DFT results

B₃As₂N in P3m1, No. 156
functional: DFT-PBEsol
D_calc: 4.915 g/cm^3
average nearest-neighbour interatomic distance: 1.823 Å
length of lattice vector a: 3.156 Å
cell length c: 7.688 Å
average nearest-neighbor distance at the 4-coordinate N site: 1.806 Å

zinc-blende ZnSe in F-43m, -2.4% uniaxial strain along [001]
functional: DFT-PBEsol
D_calc: 5.405 g/cm^3
average nearest-neighbour interatomic distance: 2.434 Å
shortest Zn nearest-neighbour distance: 2.434 Å
maximum first-shell bond length around zinc: 2.434 Å
mean lateral strain ε_lat: 0.921 %
observed: unstrained ZnSe (cubic, F-43m): density 5.26 g/cm³